Simulation summary

DFT-r2SCAN predicts that V3Mo3Al2 in R32, No. 155 has a ⟨V_Bader⟩(V) of 11.7 Å3, a ⟨V_Bader⟩(Mo) of 19.5 Å3 and a ⟨V_Bader⟩(Al) of 10.8 Å3.
DFT-r2SCAN predicts that Ba2GaAl4Si3 in P-4m2, No. 115 has a ⟨V_Bader⟩(Ba) of 25.5 Å3, a ⟨V_Bader⟩(Ga) of 25.9 Å3, a ⟨V_Bader⟩(Al) of 12.3 Å3 and a ⟨V_Bader⟩(Si) of 31.8 Å3.
r2SCAN+rVV10 gives C6H16Cl2P2Sn in P-1, No. 2 a ⟨V_Bader⟩(Sn) of 27.9 Å3, a ⟨V_Bader⟩(C) of 12.0 Å3, a ⟨V_Bader⟩(P) of 12.1 Å3, a ⟨V_Bader⟩(H) of 6.3 Å3 and a ⟨V_Bader⟩(Cl) of 32.6 Å3.
DFT-r2SCAN predicts that YRhPt2Ge2 in P-3m1 has a ⟨V_Bader⟩(Y) of 14.8 Å3, a ⟨V_Bader⟩(Rh) of 15.6 Å3, a ⟨V_Bader⟩(Pt) of 22.4 Å3 and a ⟨V_Bader⟩(Ge) of 14.4 Å3.
r2SCAN+U predicts that Yb3Fe5O12 garnet has a ⟨V_Bader⟩(Yb) of 12.0 Å3, a ⟨V_Bader⟩(Fe) of 8.6 Å3 and a ⟨V_Bader⟩(O) of 12.8 Å3.
DFT-r2SCAN predicts that ScHf4Al in C2/m, No. 12 has a ⟨V_Bader⟩(Sc) of 12.7 Å3, a ⟨V_Bader⟩(Hf) of 23.0 Å3 and a ⟨V_Bader⟩(Al) of 22.8 Å3.
DFT-r2SCAN predicts that Sr2Ca in Cm, No. 8 has a ⟨V_Bader⟩(Sr) of 43.6 Å3 and a ⟨V_Bader⟩(Ca) of 66.9 Å3.
r2SCAN+rVV10 predicts that CsAg2Br2Cl in Cmcm, No. 63 has a ⟨V_Bader⟩(Cs) of 38.8 Å3, a ⟨V_Bader⟩(Ag) of 22.1 Å3, a ⟨V_Bader⟩(Br) of 37.4 Å3 and a ⟨V_Bader⟩(Cl) of 27.3 Å3.
r2SCAN+rVV10 predicts that BaAuCrTe3 in P21/m, No. 11 has a ⟨V_Bader⟩(Ba) of 27.4 Å3, a ⟨V_Bader⟩(Au) of 22.5 Å3, a ⟨V_Bader⟩(Cr) of 12.8 Å3 and a ⟨V_Bader⟩(Te) of 36.6 Å3.
r2SCAN+rVV10 gives As2SO6 in P21212, No. 18 a ⟨V_Bader⟩(As) of 16.0 Å3, a ⟨V_Bader⟩(S) of 3.6 Å3 and a ⟨V_Bader⟩(O) of 14.9 Å3.
DFT-r2SCAN gives AgF3 in P6122, No. 178 a ⟨V_Bader⟩(Ag) of 13.1 Å3 and a ⟨V_Bader⟩(F) of 14.4 Å3.
DFT-r2SCAN gives TiCu4Zn3 in P4/mmm, No. 123 a ⟨V_Bader⟩(Ti) of 10.1 Å3, a ⟨V_Bader⟩(Cu) of 13.7 Å3 and a ⟨V_Bader⟩(Zn) of 12.7 Å3.
r2SCAN+rVV10 predicts that Sn3GeTe4 in P4/mmm has a ⟨V_Bader⟩(Sn) of 25.1 Å3, a ⟨V_Bader⟩(Ge) of 22.2 Å3 and a ⟨V_Bader⟩(Te) of 36.4 Å3.
r2SCAN+U gives AgCrF4 in Pmna, No. 53 a ⟨V_Bader⟩(Ag) of 20.3 Å3, a ⟨V_Bader⟩(Cr) of 7.5 Å3 and a ⟨V_Bader⟩(F) of 12.8 Å3.
DFT-r2SCAN gives ScAlWO6 in P-31c, No. 163 a ⟨V_Bader⟩(Sc) of 8.7 Å3, a ⟨V_Bader⟩(Al) of 3.1 Å3, a ⟨V_Bader⟩(W) of 8.4 Å3 and a ⟨V_Bader⟩(O) of 12.7 Å3.
DFT-r2SCAN predicts that Cs2TlPb2F7 in C2/m, No. 12 has a ⟨V_Bader⟩(Cs) of 37.8 Å3, a ⟨V_Bader⟩(Tl) of 32.1 Å3, a ⟨V_Bader⟩(Pb) of 21.1 Å3 and a ⟨V_Bader⟩(F) of 17.3 Å3.
DFT-r2SCAN gives Ag2Sb in C2/m, No. 12 a ⟨V_Bader⟩(Ag) of 18.4 Å3 and a ⟨V_Bader⟩(Sb) of 25.1 Å3.
DFT-r2SCAN gives Y2AgIn in Fm-3m a ⟨V_Bader⟩(Y) of 17.8 Å3, a ⟨V_Bader⟩(Ag) of 30.1 Å3 and a ⟨V_Bader⟩(In) of 36.0 Å3.
DFT-r2SCAN predicts that Ba2InGa4Sn3 in P-4m2, No. 115 has a ⟨V_Bader⟩(Ba) of 28.5 Å3, a ⟨V_Bader⟩(In) of 28.1 Å3, a ⟨V_Bader⟩(Ga) of 23.4 Å3 and a ⟨V_Bader⟩(Sn) of 30.8 Å3.
r2SCAN+rVV10 predicts that LiTl2AsBr6 in R-3, No. 148 has a ⟨V_Bader⟩(Li) of 3.8 Å3, a ⟨V_Bader⟩(Tl) of 31.9 Å3, a ⟨V_Bader⟩(As) of 15.4 Å3 and a ⟨V_Bader⟩(Br) of 34.3 Å3.
DFT-r2SCAN predicts that CuAl2S4 in I-42m, No. 121 has a ⟨V_Bader⟩(Cu) of 13.4 Å3, a ⟨V_Bader⟩(Al) of 5.2 Å3 and a ⟨V_Bader⟩(S) of 29.5 Å3.
DFT-r2SCAN predicts that Ra2CeOsO6 in Fm-3m, No. 225 has a ⟨V_Bader⟩(Ra) of 25.4 Å3, a ⟨V_Bader⟩(Ce) of 15.4 Å3, a ⟨V_Bader⟩(Os) of 11.4 Å3 and a ⟨V_Bader⟩(O) of 13.0 Å3.
DFT-r2SCAN predicts that Na5GeP3 in P21/c, No. 14 has a ⟨V_Bader⟩(Na) of 10.3 Å3, a ⟨V_Bader⟩(Ge) of 17.2 Å3 and a ⟨V_Bader⟩(P) of 41.3 Å3.
DFT-r2SCAN gives GaPO4·H2O in C2/c, No. 15 a ⟨V_Bader⟩(Ga) of 6.9 Å3, a ⟨V_Bader⟩(H) of 1.4 Å3, a ⟨V_Bader⟩(P) of 2.7 Å3 and a ⟨V_Bader⟩(O) of 14.2 Å3.